| Formula | Symmetry | System | Functional | Remark | Result |
|---|---|---|---|---|---|
| SnSi5 | P3m1 | +1.2% biaxial strain in the (0001) plane | DFT-r2SCAN | - | εzz (z normal to the (0001) plane) -0.468 % |
| In3GaTeSe3 | No. 156 | (0001) in-plane biaxial strain of -2.4% | PBE+D3(BJ) | doubtful: the gap is so narrow that the bands may be crossed or inverted | computed band gap Eg 0.1 eV |
| NbMo3S7Se | No. 6 | - | r²SCAN+D3(BJ) | - | length of lattice vector a 5.599 angstrom; b-axis lattice constant 3.232 angstrom; cell parameter along the c axis 12.25 angstrom; density ρ 5.127 g/cc; mean NN distance 2.419 angstrom; lattice parameter β (conventional cell) 90.06 ° |
| B1 niobium carbide | - | under 4.5 GPa pressure | WC | - | density of states N(E) averaged over approximately EF ± 0.2 eV 0.355 states/eV per atom; ⟨vF⟩ 8.281 10⁵ m/s |